DFT results

β-Ga2O3:Nb (C2/m) with [Nb] = 1.6×10²¹ cm⁻³ (4.17% of the Ga sites), periodic array of neutral dopants, site beside 6 O, at the undoped r2SCAN lattice, site symmetry m, no spin-orbit coupling; LAK on r²SCAN geometries (remark: not checked against measurements; dopant states pin the Fermi level, so the carrier count is an estimate); mean energy of the lowest majority-spin Nb d level in the conduction band (above the valence band edge) 4.00 eV; bottom of the lowest majority-spin Nb d level in the conduction band (above the valence band edge) 3.95 eV; top of the lowest majority-spin Nb d level in the conduction band (above the valence band edge) 4.05 eV; occupied fraction of the lowest Nb d-derived majority-spin level inside the conduction band 78 %; share on Nb of the lowest majority-spin Nb d level in the conduction band 79 %
hexagonal ZnO (P63mc) with Nb substituting for 6.25% of the Zn atoms (2.6×10²¹ cm⁻³), periodic array of neutral dopants, at the undoped r2SCAN lattice, no spin-orbit coupling; TASK on r²SCAN geometries (remark: not checked against measurements); mean energy of the lowest majority-spin Nb d level in the conduction band (above the valence band edge) 2.65 eV; bottom of the lowest majority-spin Nb d level in the conduction band (above the valence band edge) 2.53 eV; top of the lowest majority-spin Nb d level in the conduction band (above the valence band edge) 2.76 eV; occupied fraction of the lowest Nb d-derived majority-spin level inside the conduction band 100 %; share on Nb of the lowest majority-spin Nb d level in the conduction band 78 %
InGaZnO4 (R3m) doped with niobium to 7.7×10²⁰ atoms/cm³ (6.25% of the zinc sites), crystal with Ga and Zn in separate layers, periodic array of neutral dopants, at the undoped r2SCAN lattice, no spin-orbit coupling; r²SCAN (remark: not checked against measurements; dopant states pin the Fermi level, so the carrier count is an estimate); mean energy of the lowest majority-spin Nb d level in the conduction band (above the valence band edge) 3.04 eV; bottom of the lowest majority-spin Nb d level in the conduction band (above the valence band edge) 3.03 eV; top of the lowest majority-spin Nb d level in the conduction band (above the valence band edge) 3.05 eV; occupied fraction of the lowest Nb d-derived majority-spin level inside the conduction band 74 %; share on Nb of the lowest majority-spin Nb d level in the conduction band 75 %
β polymorph of Ga2O3 (C2/m) with 9.5×10²⁰ niobium atoms per cm³ in place of 2.5% of its gallium atoms, periodic array of neutral dopants, site beside 6 O, at the undoped r2SCAN lattice, site symmetry m, no spin-orbit coupling; LAK on r²SCAN geometries (remark: not checked against measurements; dopant states pin the Fermi level, so the carrier count is an estimate); mean energy of the lowest majority-spin Nb d level in the conduction band (above the valence band edge) 4.01 eV; bottom of the lowest majority-spin Nb d level in the conduction band (above the valence band edge) 4.00 eV; top of the lowest majority-spin Nb d level in the conduction band (above the valence band edge) 4.02 eV; occupied fraction of the lowest Nb d-derived majority-spin level inside the conduction band 36 %; share on Nb of the lowest majority-spin Nb d level in the conduction band 75 %
niobium-doped P6₃mc ZnO with 2.08% substitution on the zinc sublattice (8.8×10²⁰ dopant atoms/cm³), periodic array of neutral dopants, at the undoped r2SCAN lattice, site symmetry m, no spin-orbit coupling; LAK on r²SCAN geometries (remark: not checked against measurements; another form is close in energy, and other methods may prefer it); mean energy of the lowest majority-spin Nb d level in the conduction band (above the valence band edge) 2.07 eV; bottom of the lowest majority-spin Nb d level in the conduction band (above the valence band edge) 2.02 eV; top of the lowest majority-spin Nb d level in the conduction band (above the valence band edge) 2.10 eV; occupied fraction of the lowest Nb d-derived majority-spin level inside the conduction band 100 %; share on Nb of the lowest majority-spin Nb d level in the conduction band 70 %
In2O3 (Ia-3) doped on In sites at an atomic ratio Nb/(Nb + In) = 6.25% (1.9×10²¹ cm⁻³), periodic array of neutral dopants, site beside 6 O, at the undoped r2SCAN lattice, site symmetry 2, no spin-orbit coupling; TASK on r²SCAN geometries (remark: not checked against measurements; another form is close in energy, and other methods may prefer it); mean energy of the lowest majority-spin Nb d level in the conduction band (above the valence band edge) 3.86 eV; bottom of the lowest majority-spin Nb d level in the conduction band (above the valence band edge) 3.71 eV; top of the lowest majority-spin Nb d level in the conduction band (above the valence band edge) 4.00 eV; occupied fraction of the lowest Nb d-derived majority-spin level inside the conduction band 100 %; share on Nb of the lowest majority-spin Nb d level in the conduction band 71 %
Nb-doped InGaZnO4 (R3m, 25% of Zn sites substituted, 3.1×10²¹ cm⁻³), crystal with Ga and Zn in separate layers, periodic array of neutral dopants, at the undoped r2SCAN lattice, no spin-orbit coupling; r²SCAN (remark: not checked against measurements; the valence band edge is ill-defined); mean energy of the lowest majority-spin Nb d level in the conduction band (above the valence band edge) 3.11 eV; bottom of the lowest majority-spin Nb d level in the conduction band (above the valence band edge) 2.97 eV; top of the lowest majority-spin Nb d level in the conduction band (above the valence band edge) 3.24 eV; occupied fraction of the lowest Nb d-derived majority-spin level inside the conduction band 100 %; share on Nb of the lowest majority-spin Nb d level in the conduction band 76 %
P42/mnm SnO2 with [Nb_Sn] = 1.1×10²¹ cm⁻³ (4.17% of Sn sites), periodic array of neutral dopants, at the undoped r2SCAN lattice, no spin-orbit coupling; HSE06 on r²SCAN geometries (remark: not checked against measurements); mean energy of the lowest majority-spin Nb d level in the conduction band (above the valence band edge) 2.94 eV; bottom of the lowest majority-spin Nb d level in the conduction band (above the valence band edge) 2.93 eV; top of the lowest majority-spin Nb d level in the conduction band (above the valence band edge) 2.94 eV; occupied fraction of the lowest Nb d-derived majority-spin level inside the conduction band 100 %; share on Nb of the lowest majority-spin Nb d level in the conduction band 76 %